Computed values

r2SCAN predicts that Au4Ba3Ca2Mg2 [P-3m1, no. 164] has an energy of formation of -0.6 eV per atom.